formula & functional & remark & result \\
\hline
Cr(110) on YF3(111) (β-YF3 structure) & r2SCAN+rVV10 & this method failed a lab check: a work of adhesion's change between two substrates & work of separation 1.01 J/m²; work of adhesion (at most twice the metal's surface energy) 1.01 J/m²; contact angle 133 degrees \\
Re(0001) deposited on CdF$_2$(110) & r2SCAN+rVV10 & this method failed a lab check: a work of adhesion's change between two substrates & work of separation 1.27 J/m²; work of adhesion (at most twice the metal's surface energy) 1.27 J/m²; contact angle 127 degrees \\
film of cubic Si(100) on orthorhombic GeS(001) & r2SCAN+rVV10 & - & work of separation 1.11 J/m²; shortest distance across 2.13 Å; interface dipole 0.17 eV \\
film of hexagonal WS$_2$(0001) on cubic SrF$_2$(111) & r2SCAN+rVV10 & - & work of separation 0.27 J/m²; shortest distance across 2.89 Å; interface dipole 0.15 eV \\
film of rhombohedral Bi$_4$Se$_3$(0001) on orthorhombic YScO$_3$(110) & r2SCAN+rVV10 & this method failed a lab check: work of separation & work of separation 0.41 J/m² \\
P6/mmm LaGa2(10-11) on P63/mmc Zr2InN(0001) & r2SCAN+rVV10 & - & work of separation 2.91 J/m²; shortest distance across 2.80 Å; contact potential -0.85 eV \\
film of orthorhombic PtSi(100) on tetragonal Zr$_5$Te$_4$(110) & r2SCAN+rVV10 & - & work of separation 1.48 J/m²; shortest distance across 2.58 Å; contact potential 1.52 eV \\
P-4m2 AlGaAs2(112) [zincblende (110)] on P2/c GdTaO4(001) & r2SCAN+rVV10 & - & work of separation 0.87 J/m²; shortest distance across 1.79 Å; interface dipole 0.74 eV \\